{"compound": "α-quartz SiO2(0001) with 9.7 geminal silanols per nm²", "system": "C atom (in C12H33HfN4; bonded to 3 H and C; C-C 1.51 Å) of reacted Hf(NEtMe)4 (turned into C12H33HfN4 (with H from the slab, on O)), coverage 0.70 per nm²", "method": "PBEsol ΔSCF on r2SCAN+rVV10 geometries", "remark": "its lab check passed, but had no case like this; other products may be lower", "C 1s core-electron binding energy (CEBE) from the adsorbate-free substrate's vacuum level on a scale anchored to one measured line [eV]": 290.62}
{"compound": "wurtzite Al0.75Sc0.25N doped with O (6.25% of anion sites), charge-compensated by cation vacancies (2.08% of cation sites)", "system": "(0001)-oriented film at +2% biaxial strain, single Al35Sc12N45O3 special quasirandom structure", "method": "DFT (r2SCAN)", "remark": "not checked against measurements", "unit-cell parameter a [Å]": 3.289, "c lattice parameter [Å]": 4.913}
{"compound": "amorphous indium gallium zinc oxide with an atomic ratio of In:Ga:Zn = 2:1:1", "system": "Zn atom (bonded to 4 O at 1.92 to 2.13 Å), melt-quench model no. 3, without defects", "method": "r2SCAN with semicore states", "remark": "such values missed their lab check; a learned potential made the glass", "nuclear quadrupole coupling constant C_Q of ⁶⁷Zn [MHz]": 20.0}
{"compound": "Si–H bond cleavage in Si(SiH3)(OH)2-H (Si cluster model) by H2O in aqueous solution", "system": "+3 explicit H2O, pure H2O, associative", "method": "LC-ωPBE-D3(BJ)/SMD//B3LYP-D4", "remark": "this method missed its lab check", "Δ‡G at 25 °C (greatest increase from the reactants or any preceding local minimum) [kJ/mol]": 97.6, "log10(k_Eyring/s⁻¹) per bond at 25 °C in pure water": -4.3}
{"compound": "amorphous SiCN:H with a hydrogen content of 39 at.% (simulation cell Si36N22C28H54)", "system": "reaction Si-H + HBr → Si-Br + H2 of one molecule with one Si-H bond, at one 1.49 Å bond picked as typical, with the attacked Si bonded to 2 H and 2 C, and the leaving H to 1 Si, at the transition state", "method": "r2SCAN+rVV10", "remark": "the glass is a bond-switching model", "imaginary-mode wavenumber with the rest of the host held rigid [cm^-1]": 472, "distance between the attacked Si and the leaving H [Å]": 1.95, "Si···Br separation of the attacked centre and the guest molecule's Br [Å]": 3.18, "Br–H distance (Br from the molecule, H the transferred atom) [Å]": 2.06, "H(leaving)–H(transferred) distance [Å]": 0.82}
{"compound": "the aqueous cleavage of the Ga-N bond of [Ga(OH)3-NH2]⁻ (a cluster model of GaN in an alkali) by acid hydrolysis with H3O⁺", "system": "3 further explicit waters, etchant at 1 mol/L, hydrolysis", "method": "B3LYP-D4/C-PCM", "remark": "this method missed its lab check; the metal has fewer neighbors than in many solids, so may react far more easily than its film; the metal may hold too few waters; ωB97M-V's barriers on metals are below measured ones", "increase in Gibbs energy at 25 °C across the pair of points setting the barrier in ωB97M-V [kJ/mol]": 46.4}
{"compound": "the gas-phase reaction MoO2Br2 + C6H5OH → MoO(OC6H5)(OH)Br2", "system": "second reactant: a molecular model of a phenolic hydroxyl; surface modeled: an oxidised carbon mask, or a resist", "method": "transition-state theory with Eckart tunneling on ωB97M-V//ωB97X-D3(BJ)", "remark": "not checked against measurements", "log10(k∞/k_coll) at 100 °C": -16.3, "log10(k∞/k_coll) at 200 °C": -14.3, "log10(k∞/k_coll) at 300 °C": -13.0, "log10(k∞/k_coll) at 400 °C": -12.0}
{"compound": "the bcc Ta(110) / fcc Cu(111) junction", "system": "listed from the bottom up, matched at 10:14 surface cells, strained by up to 1.6%, each crystal's close-packed rows turned from the last one's by 9°", "method": "LAK + Landauer transport", "remark": "the same calculation in r2SCAN missed its lab check; an idealized interface", "area-normalized resistance [fΩ m²]": 1.02, "mean reflection coefficient for electrons arriving from the bottom Ta layer [%]": 65.6, "average electron reflection coefficient, incident from the top Cu [%]": 49.6, "Landauer conductance per unit area [×10¹⁵ S/m²]": 0.5629}
{"compound": "free-standing ZrO2 slab (parent phase: tetragonal P42/nmc, orientation: (110), cation layers: 6)", "system": "2 adsorbed HCl per face per 26 Å² surface unit cell, indices based on a 3.6 × 3.6 × 5.2 Å unit cell", "method": "r2SCAN on r2SCAN+rVV10 geometries", "remark": "not checked against measurements; it may have no barrier to the lower form; only metastable", "γ_surf (mean of both faces, relative to the crystal and free HCl at 0 K) [J m-2]": 0.01, "total energy referenced to the bulk monoclinic (P21/c) crystal and isolated HCl molecules at T = 0 K [meV per cation]": 81.4, "total-energy change on adsorption per HCl added to the pristine slab (negative if stabilizing) [eV]": -1.542}
{"compound": "a-InGaZnO4 (6.9 OH/nm²)", "system": "reaction [C6H6N]* + HfCl4 → Cl* + [C6H6N]HfCl3 at a full inhibitor layer of aniline (bound by aniline + OH* → C6H6N* + H2O; 4.3 per nm²), 1.16 nm² supercell", "method": "optB88-vdW//r2SCAN+rVV10", "remark": "not checked against measurements; one patch of a glass that a learned potential made; the slab has a lower form", "apparent activation energy relative to the separated reactants [eV]": 0.47, "activation energy Ea referenced to the adsorbed state [eV]": 1.14, "energy of the adsorbed products relative to the separated reactants [eV]": 0.28, "reaction energy from the separated reactants to the separated products [eV]": 0.45}
{"compound": "amorphous gallium zinc oxide with an atomic Ga:Zn ratio of 1:1", "system": "O atom (bonded to 2 Ga and 1 Zn; 3.81 Å from the defect) at interstitial H (charge +1; as a hydroxyl; nearest metals Ga at 2.4 Å, Ga at 2.4 Å, Ga at 2.9 Å, Ga at 3.1 Å and Ga at 3.7 Å)", "method": "LAK on r2SCAN geometries", "remark": "such values missed their lab check; a learned potential made the glass", "oxygen-17 quadrupolar coupling C_Q [MHz]": 6.23}
{"compound": "hexagonal Ru", "space_group": "P63/mmc, no. 194", "system": "S replacing Ru at the I1 fault, (0001) plane,", "method": "DFT (r2SCAN)", "remark": "this method missed its lab check; a lower structure may be missing", "change in fault energy per 1% of sites, estimated for a dilute random solid solution [mJ/m²]": -24.6}
{"compound": "monoclinic HfO2", "space_group": "P21/c, no. 14", "system": "N-for-O substitution, charge 0, spin 1/2, on the O site with 3 Hf at a mean 2.08 Å, about C1 symmetry, nucleus: Hf with 6 O at 2.03 to 2.25 Å and 1 N at 2.18 Å, 2.18 Å from the atom with the most spin", "method": "hybrid DFT (HSE06)", "remark": "this charge is never the stable one; the isotropic part lacks core polarization", "¹⁷⁷Hf isotropic hyperfine parameter a_iso [MHz]": -18.7, "b(¹⁷⁷Hf) in A∥ = a + 2b [MHz]": -0.66}
{"compound": "F_O defect in a-In-Ga-Zn-O with a cation ratio of In:Ga:Zn = 3:1:2", "system": "original O-site coordination: 1 Ga + 2 In at 1.80, 2.07 and 2.24 Å, respectively", "method": "HSE06 (relaxed in HSE06)", "remark": "a learned potential made the glass; not checked against measurements; one site in one model; the ion has left its site, so it's more like an interstitial near a neutral vacancy", "(+1/-1) charge transition level below the CBM [eV]": -0.67}
{"compound": "gaseous BHI", "system": "name: hydridoiodoboron", "method": "CCSD(T)//ωB97X-D3(BJ)", "adiabatic IP [eV]": 7.25}
{"compound": "bare Mo(110)", "system": "C atom (in CO; bonded to O, and to 3 Mo of the surface; one of 2 alike) of the adsorbed product of the step W(CO)5* → W(CO)4* + CO* (earlier: W(CO)6 dissociates at its bond to CO), coverage 0.89 per nm²", "method": "r2SCAN ΔSCF on r2SCAN+rVV10 geometries", "remark": "its lab check passed, but had no case like this; the product may have lower forms", "binding energy Eb of the carbon 1s level with respect to the Fermi energy after calibration to one experimental line [eV]": 284.71}
{"compound": "amorphous In-Ga-Zn oxide (In:Ga:Zn = 1:4:1)", "system": "In atom (bonded to 5 O; 3.08 Å from the defect) at an O vacancy holding one H (charge -1; as H on metal; the missing O was bonded to 3 Ga; nearest metals Ga at 1.5 Å, Ga at 1.6 Å, Ga at 2.1 Å, Ga at 2.7 Å and Ga at 3.4 Å)", "method": "DFT (r2SCAN)", "remark": "such values missed their lab check, which had only other elements; a learned potential made the glass; metals trap two of the electrons, and in HSE06 such forms are almost never as stable as charge +1", "¹¹⁵In NMR quadrupolar coupling parameter C_Q [MHz]": 292, "electric field gradient asymmetry parameter": 0.35}
{"compound": "the gas-phase dissociative electron attachment e⁻ + MoO2Cl(OtBu) → MoOCl(OtBu)⁻ + O", "method": "r2SCAN-D4//ωB97X-D3(BJ)", "remark": "not checked against measurements", "0 K thermochemical threshold energy [eV]": 5.33}
{"compound": "the aqueous equilibrium [Al(H2O)6]³⁺ + Cl⁻ ⇌ [AlCl(H2O)5]²⁺ + H2O", "method": "r2SCAN-D4/SMD//B3LYP-D4 with no outer waters", "remark": "the same calculation in ωB97M-V/SMD missed its lab check; the method's mean absolute error on like measurements is 8.8 log units", "log K for binding at 25 °C": 7.1}
{"compound": "CH3 adlayer on the Si-terminated TiSi(210) surface (b < c < a)", "system": "surface cell area 0.97 nm²", "method": "r2SCAN+rVV10//rev-vdW-DF2", "remark": "not checked against measurements", "ΔE_ads per adsorbate (mean, 1.0 nm^-2, negative = exothermic) [eV]": -1.92}
{"compound": "amorphous indium gallium oxide with an atomic In:Ga ratio of 1:5", "system": "Ga atom (bonded to 4 O; 2.29 Å from the defect) at interstitial H (charge +1; as a hydroxyl; nearest metals Ga at 2.3 Å, Ga at 2.4 Å, Ga at 2.5 Å, Ga at 2.8 Å and Ga at 3.4 Å)", "method": "LAK on r2SCAN geometries", "remark": "such values missed their lab check; a learned potential made the glass; includes a lasting rearrangement of the glass", "C_Q (e²qQ/h) of ⁷¹Ga [MHz]": 13.9}
{"compound": "HCHO adsorbed on the clean W(110) surface", "system": "adsorbed as the whole molecule, 0.88 per square nanometre", "method": "vdW-DF2", "shortest bond from adsorbate O to surface W [Å]": 2.13}
{"compound": "monoclinic Cl8Sc5", "space_group": "C2/m, no. 12", "method": "rev-vdW-DF2", "remark": "has imaginary modes; open d shells are described poorly without a U", "V/N [Å^3/atom]": 23.5}
{"compound": "pristine anatase TiO2(101)", "system": "ordered monolayer of the thiol C18H38S (R-SH → RS* + H*, R = octadecyl, H* on a surface anion), 1-molecule cell, 2.58 molecules/nm²", "method": "BEEF-vdW on rev-vdW-DF2 geometries", "remark": "this kind of calculation missed its lab check; such changes were mostly too negative; protons moved, so the layer isn't quite the equation's product", "work function change upon coating (vacuum level shift, no band bending) [eV]": -1.30}
{"compound": "Pca2₁ HfO2 with 6.25% Al on cation sites, compensated by vacancies on 1.56% of O sites", "system": "(111) film, εxx = εyy = +1%, single SQS cell (Hf30Al2O63), lowest unconstrained switching pathway found, 32 f.u. switched", "method": "r2SCAN+rVV10", "remark": "not checked against measurements", "switching barrier Eb [meV per formula unit]": 45.2}
{"compound": "gaseous AlH(CF3)⁻", "system": "singlet, anion of: hydrido(trifluoromethyl)aluminium", "method": "ωB97X-D3(BJ)", "interatomic distance d(Al-H) [Å]": 1.676, "interatomic distance d(Al-C) [Å]": 2.138, "C-Al-H bond angle [degrees]": 89}
{"compound": "the reaction Ni(tmeda)(CH3)Cl* → Ni(tmeda)Cl* + CH3* on Al/Ni-terminated NiAl(110)", "system": "tmeda: tetramethylethylenediamine", "method": "harmonic transition-state theory on RPBE//rev-vdW-DF2", "remark": "the saddle has no imaginary mode on a rigid slab", "log10 of the reverse reaction rate per site in s⁻¹ at unit coverages and 300 °C": 9.1}
{"compound": "amorphous-phase Al3O3N", "system": "one H2 molecule, deepest energy well in a single cell, centered 2.27 Å from the closest atom of the undisturbed matrix, with a closest contact of 2.07 Å between H and O", "method": "r2SCAN+rVV10", "remark": "not checked against measurements; a learned potential made the glass; for the intact gas, which may also react with the glass", "incorporation energy E_inc (free-gas reference, negative means bound) [eV]": 0.41, "E_sol(with ZPE) − E_sol(without ZPE) [eV]": 0.17}
{"compound": "thermal ALD of NbSi2 on Si-terminated NbSi2(10-12) from NbH3Cp2, then Si2Cl6, then H2", "system": "doses: 10 Pa for 2 s then 100 Pa for 10 s then 100 Pa for 10 s, with 5 s purges", "method": "a mean-field microkinetic model on RPBE//rev-vdW-DF2 (worse than guessing on published processes)", "remark": "this model missed its lab check; the model has no sink for the precursor's carbon, so any that stays limits growth; saturation is unsure, as dense layers rebuild the surface; no growth of NbSi2; that may be false, as this functional puts deposition too far uphill", "net Nb growth per cycle at 100 °C [atoms/nm²]": 0.00, "net Si growth per cycle at 100 °C [atoms/nm²]": 0.00, "net Nb growth per cycle at 200 °C [atoms/nm²]": 0.00, "net Si growth per cycle at 200 °C [atoms/nm²]": 0.00, "net Nb growth per cycle at 300 °C [atoms/nm²]": 0.00, "net Si growth per cycle at 300 °C [atoms/nm²]": 0.00}
{"compound": "anatase TiO2 with 5 Zr for Ti in 8 formula units", "system": "one quasi-random cell, stress-free, space group P2, the ideal anatase cell's axes a ≤ b", "method": "PBEsol on r2SCAN+rVV10 geometries", "remark": "this method missed its lab check", "electronic contribution to the permittivity along a": 5.34, "high-frequency relative permittivity ε∞ in the b direction": 5.34, "optical dielectric constant along the c axis": 4.93}
{"compound": "Si(100)-(2×1), with one H on each dimer atom", "system": "etch step (*Si)SiI3 + I(g) → *Si• + SiI4(g) (I• breaking the last Si-Si back bond; once the site has reacted with 2 HI), 1.18 nm² cell", "method": "HSE06-D3(BJ)//r2SCAN+rVV10 with a ωB97M-V cluster correction", "remark": "not checked against measurements; other bonds change too; without the halogen atom's spin-orbit coupling", "reaction energy from the separated reactants to the separated products [eV]": -0.46}
{"compound": "bare TiN(100)", "system": "H2O adsorbed on a full inhibitor layer of acetylacetone (enol) (bound by Hacac → C5H7O2* + ½ H2; 3.4 per nm²), 1.78 nm² cell, gas at 10 Pa", "method": "transition-state theory on optB88-vdW//r2SCAN+rVV10", "remark": "r2SCAN+rVV10 missed its lab check on layers' densities and losses", "log10(θ) at adsorption-desorption equilibrium for the intact molecule, 250 °C, reactions ignored": -3.0}